{"formula": "AlH(CH3)2 adsorbed on the Cp-precovered, Al/Ni-terminated NiAl(110) surface (3.7 Cp/nm²)", "case": "1.64 nm² cell", "xc": "rev-vdW-DF2", "remark": "the layer rearranges into a higher form than its reference, and a lower one may exist", "q_Bader(ads) [e]": 0.15, "ΔWF on adsorption [eV]": 0.24, "highest adsorbate normal-mode frequency (harmonic approximation) [cm⁻¹]": 3021}
{"formula": "Pt (331) surface", "sg": "Fm-3m, No. 225", "case": "unreconstructed, vicinal to (111)", "xc": "RPBE on rescaled PBEsol geometries", "remark": "not checked against measurements", "specific surface energy [J m-2]": 1.5, "measured": "Pt (Fm-3m): mean surface energy = 2.28 J/m² (solid at melting point)"}
{"formula": "α-quartz GeO2", "case": "Y_{Ge}–F_{O} pair, charge +1, spin 1/2, about C1 symmetry, nucleus: O with 1 Ge at 1.80 Å and 1 Y at 2.63 Å, with the most spin", "xc": "DD-PBE0 on HSE06 geometries", "¹⁷O hyperfine coupling (A_xx + A_yy + A_zz)/3 [MHz]": -50.6, "anisotropic part b of the ¹⁷O hyperfine interaction (A∥ = a_iso + 2b) [MHz]": -138, "¹⁷O quadrupole coupling constant [MHz]": -14.7, "Voronoi spin population of the atom [electrons]": 0.960}
{"formula": "Si(110) slab with H atoms on the remaining surface sites", "case": "band of the Si-H stretch of SiH bonded to three Si (one mode per cell) beside the reacting site before the step SnH4(g) → SnH3* + H* (at two bonded surface atoms (bare Si and bare Si)), 1.3 nm² cell", "xc": "GGA-PBEsol", "average length of the stretching bonds [Å]": 1.509}